DFT results

Within r2SCAN+rVV10, tetragonal (P42/nmc) HfO2 with Ti on 6.25% of the cation sites (clamped to the polar phase's (111) plane at 0% biaxial strain, in its own lowest orientation, one quasi-random Hf30Ti2O64 cell) (remark: this method missed its lab check) is found to have an energy relative to the polar o-phase (Pca2_1) film of 58.2 meV per formula unit.
Within HSE06 on r2SCAN+rVV10 geometries, Sc:ZrO2 in the antipolar Pbca phase, 6.25 cation% Sc, with compensating V_O on 1.56% of O sites (+2% biaxial strain relative to the polar phase's (001) plane, lowest-energy orientation for this phase, one Zr30Sc2O63 SQS cell) (remark: not checked against measurements) is found to have an energy relative to the polar o-phase (Pca2_1) film of -9.8 meV per formula unit.
Sc:Hf0.5Zr0.5O2 in the antipolar Pbca phase, 6.25 cation% Sc, with compensating V_O on 1.56% of O sites (+3% biaxial strain relative to the polar phase's (001) plane, lowest-energy orientation for this phase, one Hf15Zr15Sc2O63 SQS cell) was studied in r²SCAN (remark: not checked against measurements), where its energy relative to the polar o-phase (Pca2_1) film equals -20.3 meV per formula unit.
tetragonal (P42/nmc) ZrO2 with Ti on 6.25% of the cation sites (clamped to the polar phase's (111) plane at +2% biaxial strain, in its own lowest orientation, one quasi-random Zr30Ti2O64 cell) was studied in GGA-PBEsol (remark: the same calculation in r2SCAN+rVV10 missed its lab check), where its energy relative to the polar o-phase (Pca2_1) film equals 5.0 meV per formula unit.
monoclinic (P21/c) Hf0.5Zr0.5O2 with Y on 6.25% of the cation sites and compensating vacancies on 1.56% of the O sites (clamped to the polar phase's (001) plane at -1% biaxial strain, in its own lowest orientation, one quasi-random Hf15Zr15Y2O63 cell) was studied in r²SCAN (remark: not checked against measurements), where its energy relative to the polar o-phase (Pca2_1) film equals -31.2 meV per formula unit.
t-ZrO2:Ba (P42/nmc) with 3.12% Ba on the cation sublattice and 1.56% charge-compensating V_O on the O sublattice (-2% biaxial strain relative to the polar phase's (111) plane, lowest-energy orientation for this phase, one Zr31BaO63 SQS cell) was studied in r²SCAN (remark: the same calculation in r2SCAN+rVV10 missed its lab check; the tetragonal cell is distorted, and is tetragonal only on average), where its energy relative to the polar o-phase (Pca2_1) film equals -1.5 meV per formula unit.
P21/c HfO2 (polar-phase (011) in-plane lattice, ε_∥ = -3%, this phase in its lowest-energy epitaxial orientation) was studied in r2SCAN+rVV10 (remark: not checked against measurements), where its energy relative to the polar o-phase (Pca2_1) film equals -97.0 meV per formula unit.
polar orthorhombic (Pca21) ZrO2 with Ca on 3.12% of the cation sites and compensating vacancies on 1.56% of the O sites (clamped to the polar phase's (001) plane at +3% biaxial strain, in its own lowest orientation, one quasi-random Zr31CaO63 cell) was studied in r2SCAN+rVV10 (remark: not checked against measurements), where its energy relative to the polar o-phase (Pca2_1) film equals -24.4 meV per formula unit.
tetragonal P42/nmc Hf0.5Zr0.5O2 (0% biaxial strain relative to the polar phase's (111) plane, lowest-energy orientation for this phase, one Hf16Zr16O64 SQS cell) was studied in GGA-PBEsol (remark: the same calculation in r2SCAN+rVV10 missed its lab check), where its energy relative to the polar o-phase (Pca2_1) film equals 51.3 meV per formula unit.
tetragonal P42/nmc ZrO2 with Ge substituting 6.25% of the cations (+1% biaxial strain relative to the polar phase's (001) plane, lowest-energy orientation for this phase, one Zr30Ge2O64 SQS cell) was studied in HSE06 on r2SCAN+rVV10 geometries (remark: the same calculation in r2SCAN+rVV10 missed its lab check; the tetragonal cell is distorted, and is tetragonal only on average), where its energy relative to the polar o-phase (Pca2_1) film equals -11.7 meV per formula unit.
Within r2SCAN+rVV10, polar orthorhombic (Pca21) Hf0.5Zr0.5O2 with Ge on 6.25% of the cation sites (+2% biaxial strain relative to the polar phase's (001) plane, lowest-energy orientation for this phase, one Hf15Zr15Ge2O64 SQS cell) (remark: not checked against measurements) is found to have an energy relative to the polar o-phase (Pca2_1) film of -13.2 meV per formula unit.
polar orthorhombic (Pca21) HfO2 with Sr on 3.12% of the cation sites and compensating vacancies on 1.56% of the O sites (clamped to the polar phase's (111) plane at +3% biaxial strain, in its own lowest orientation, one quasi-random Hf31SrO63 cell) was studied in DFT-LDA (remark: not checked against measurements), where its energy relative to the polar o-phase (Pca2_1) film equals 0.0 meV per formula unit.
t-HfO2:Mg (P42/nmc) with 3.12% Mg on the cation sublattice and 1.56% charge-compensating V_O on the O sublattice (-3% biaxial strain relative to the polar phase's (111) plane, lowest-energy orientation for this phase, one Hf31MgO63 SQS cell) was studied in r²SCAN (remark: the same calculation in r2SCAN+rVV10 missed its lab check; the tetragonal cell is distorted, and is tetragonal only on average), where its energy relative to the polar o-phase (Pca2_1) film equals -19.6 meV per formula unit.
Al:ZrO2 in the antipolar Pbca phase, 6.25 cation% Al, with compensating V_O on 1.56% of O sites (0% biaxial strain relative to the polar phase's (001) plane, lowest-energy orientation for this phase, one Zr30Al2O63 SQS cell) was studied in GGA-PBEsol (remark: not checked against measurements), where its energy relative to the polar o-phase (Pca2_1) film equals 8.4 meV per formula unit.
t-Hf0.5Zr0.5O2:Ca (P42/nmc) with 3.12% Ca on the cation sublattice and 1.56% charge-compensating V_O on the O sublattice (-2% biaxial strain relative to the polar phase's (001) plane, lowest-energy orientation for this phase, one Zr16Hf15CaO63 SQS cell) was studied in DFT-LDA (remark: the same calculation in r2SCAN+rVV10 missed its lab check), where its energy relative to the polar o-phase (Pca2_1) film equals 11.8 meV per formula unit.
Within r2SCAN+rVV10, monoclinic (P21/c) ZrO2 with Gd on 6.25% of the cation sites and compensating vacancies on 1.56% of the O sites (clamped to the polar phase's (001) plane at -1% biaxial strain, in its own lowest orientation, one quasi-random Zr30Gd2O63 cell) (remark: not checked against measurements) is found to have an energy relative to the polar o-phase (Pca2_1) film of -9.6 meV per formula unit.
Within r²SCAN, monoclinic (P21/c) HfO2 with Ba on 3.12% of the cation sites and compensating vacancies on 1.56% of the O sites (clamped to the polar phase's (001) plane at -3% biaxial strain, in its own lowest orientation, one quasi-random Hf31BaO63 cell) (remark: not checked against measurements) is found to have an energy relative to the polar o-phase (Pca2_1) film of -37.3 meV per formula unit.
Within r2SCAN+rVV10, tetragonal (P42/nmc) Hf0.5Zr0.5O2 with Gd on 6.25% of the cation sites and compensating vacancies on 1.56% of the O sites (clamped to the polar phase's (111) plane at 0% biaxial strain, in its own lowest orientation, one quasi-random Hf15Zr15Gd2O63 cell) (remark: this method missed its lab check; the tetragonal cell is distorted, and is tetragonal only on average) is found to have an energy relative to the polar o-phase (Pca2_1) film of 16.5 meV per formula unit.
Within r²SCAN, Hf0.5Zr0.5O2:Ga (Pca2₁, 6.25% cation-site substitution, 1.56% of O sites vacant for charge balance) (+2% biaxial strain relative to the polar phase's (111) plane, lowest-energy orientation for this phase, one Hf15Zr15Ga2O63 SQS cell) (remark: not checked against measurements) is found to have an energy relative to the polar o-phase (Pca2_1) film of 0.0 meV per formula unit.
Pca2₁ ZrO2 (polar-phase (001) in-plane lattice, ε_∥ = +1%, this phase in its lowest-energy epitaxial orientation) was studied in DFT-LDA (remark: not checked against measurements), where its energy relative to the polar o-phase (Pca2_1) film equals -3.5 meV per formula unit.
Al-doped m-HfO2 (P21/c), 6.25 cat% Al, with 1.56% compensating O vacancies (-3% biaxial strain relative to the polar phase's (001) plane, lowest-energy orientation for this phase, one Hf30Al2O63 SQS cell) was studied in GGA-PBEsol (remark: not checked against measurements), where its energy relative to the polar o-phase (Pca2_1) film equals -49.9 meV per formula unit.
Within GGA-PBEsol, polar orthorhombic (Pca21) ZrO2 with Y on 6.25% of the cation sites and compensating vacancies on 1.56% of the O sites (clamped to the polar phase's (001) plane at +2% biaxial strain, in its own lowest orientation, one quasi-random Zr30Y2O63 cell) (remark: not checked against measurements) is found to have an energy relative to the polar o-phase (Pca2_1) film of -12.9 meV per formula unit.
monoclinic (P21/c) Hf0.5Zr0.5O2 with Ti on 6.25% of the cation sites (clamped to the polar phase's (001) plane at +2% biaxial strain, in its own lowest orientation, one quasi-random Hf15Zr15Ti2O64 cell) was studied in HSE06 on r2SCAN+rVV10 geometries (remark: not checked against measurements), where its energy relative to the polar o-phase (Pca2_1) film equals -92.0 meV per formula unit.
Within HSE06 on r2SCAN+rVV10 geometries, Al-doped m-Hf0.5Zr0.5O2 (P21/c), 6.25 cat% Al, with 1.56% compensating O vacancies (+2% biaxial strain relative to the polar phase's (001) plane, lowest-energy orientation for this phase, one Hf15Zr15Al2O63 SQS cell) (remark: not checked against measurements) is found to have an energy relative to the polar o-phase (Pca2_1) film of -88.3 meV per formula unit.
Within GGA-PBEsol, Ce-doped Pbcn HfO2 (6.25 cat.% Ce) (+3% biaxial strain relative to the polar phase's (111) plane, lowest-energy orientation for this phase, one Hf30Ce2O64 SQS cell) (remark: not checked against measurements) is found to have an energy relative to the polar o-phase (Pca2_1) film of 27.4 meV per formula unit.
monoclinic (P21/c) Hf0.5Zr0.5O2 with Mg on 3.12% of the cation sites and compensating vacancies on 1.56% of the O sites (clamped to the polar phase's (001) plane at +2% biaxial strain, in its own lowest orientation, one quasi-random Zr16Hf15MgO63 cell) was studied in r2SCAN+rVV10 (remark: not checked against measurements), where its energy relative to the polar o-phase (Pca2_1) film equals -69.4 meV per formula unit.
HfO2:Ca (Pca2₁, 3.12% cation-site substitution, 1.56% of O sites vacant for charge balance) (+3% biaxial strain relative to the polar phase's (001) plane, lowest-energy orientation for this phase, one Hf31CaO63 SQS cell) was studied in DFT-LDA (remark: not checked against measurements), where its energy relative to the polar o-phase (Pca2_1) film equals -25.8 meV per formula unit.
polar orthorhombic (Pca21) ZrO2 with Ce on 6.25% of the cation sites (clamped to the polar phase's (111) plane at -1% biaxial strain, in its own lowest orientation, one quasi-random Zr30Ce2O64 cell) was studied in r²SCAN (remark: not checked against measurements), where its energy relative to the polar o-phase (Pca2_1) film equals 0.0 meV per formula unit.
Within DFT-LDA, polar orthorhombic (Pca21) ZrO2 with Mg on 3.12% of the cation sites and compensating vacancies on 1.56% of the O sites (clamped to the polar phase's (001) plane at -1% biaxial strain, in its own lowest orientation, one quasi-random Zr31MgO63 cell) (remark: not checked against measurements) is found to have an energy relative to the polar o-phase (Pca2_1) film of 0.0 meV per formula unit.
Within GGA-PBEsol, m-phase HfO2 (P21/c), uncompensated V_O site fraction 1.56% (lattice-matched to the (001) plane of the polar phase at +2% biaxial strain, in its own lowest-energy orientation, Hf32O63 supercell) (remark: not checked against measurements) is found to have an energy relative to the polar o-phase (Pca2_1) film of -86.3 meV per formula unit.
Within r2SCAN+rVV10, Sr:ZrO2 in the antipolar Pbca phase, 3.12 cation% Sr, with compensating V_O on 1.56% of O sites (-3% biaxial strain relative to the polar phase's (001) plane, lowest-energy orientation for this phase, one Zr31SrO63 SQS cell) (remark: not checked against measurements) is found to have an energy relative to the polar o-phase (Pca2_1) film of -84.5 meV per formula unit.
La-doped m-Hf0.5Zr0.5O2 (P21/c), 6.25 cat% La, with 1.56% compensating O vacancies (+1% biaxial strain relative to the polar phase's (111) plane, lowest-energy orientation for this phase, one Hf15Zr15La2O63 SQS cell) was studied in DFT-LDA (remark: not checked against measurements), where its energy relative to the polar o-phase (Pca2_1) film equals 29.9 meV per formula unit.